Computed values

compound, symmetry, functional, result
B3MoNb, Cmcm, r2SCAN, Nb 4d partial density of states at the Fermi level per eV per Nb atom 0.48; Mo 4d partial density of states at the Fermi level per eV per Mo atom 0.86; B 2p partial density of states at the Fermi level per eV per B atom 0.075
Ag3Sn, Fm-3m, r2SCAN, Ag 4d partial density of states at the Fermi level per eV per Ag atom 0.039; Sn 5s partial density of states at the Fermi level per eV per Sn atom 0.069; Sn 5p partial density of states at the Fermi level per eV per Sn atom 0.46
FeGe2IrY, I-4m2, r2SCAN, Y 4d partial density of states at the Fermi level per eV per Y atom 0.58; Fe 3d partial density of states at the Fermi level per eV per Fe atom 1.18; Ir 5d partial density of states at the Fermi level per eV per Ir atom 0.51; Ge 4s partial density of states at the Fermi level per eV per Ge atom 0.021; Ge 4p partial density of states at the Fermi level per eV per Ge atom 0.18
AuGa2Y2, C2/m, r2SCAN, Y 4d partial density of states at the Fermi level per eV per Y atom 0.57; Au 5d partial density of states at the Fermi level per eV per Au atom 0.076; Ga 4s partial density of states at the Fermi level per eV per Ga atom 0.012; Ga 4p partial density of states at the Fermi level per eV per Ga atom 0.28
AgAl2Mg8, Immm, r2SCAN, Ag 4d partial density of states at the Fermi level per eV per Ag atom 0.026; Al 3p partial density of states at the Fermi level per eV per Al atom 0.52
La4RuSSe2, P2/m, r2SCAN+rVV10, La 5d partial density of states at the Fermi level per eV per La atom 1.03; La 4f partial density of states at the Fermi level per eV per La atom 0.11; Ru 4d partial density of states at the Fermi level per eV per Ru atom 0.32; Se 4p partial density of states at the Fermi level per eV per Se atom 0.074; S 3p partial density of states at the Fermi level per eV per S atom 0.074
Au6Ba12Pd, R-3, r2SCAN, Ba 5d partial density of states at the Fermi level per eV per Ba atom 0.91; Pd 4d partial density of states at the Fermi level per eV per Pd atom 0.038; Au 5d partial density of states at the Fermi level per eV per Au atom 0.026
Ga2In9Sn, P4/mmm, r2SCAN, In 5s partial density of states at the Fermi level per eV per In atom 0.14; In 5p partial density of states at the Fermi level per eV per In atom 0.26; Ga 4s partial density of states at the Fermi level per eV per Ga atom 0.12; Ga 4p partial density of states at the Fermi level per eV per Ga atom 0.32; Sn 5s partial density of states at the Fermi level per eV per Sn atom 0.096; Sn 5p partial density of states at the Fermi level per eV per Sn atom 0.42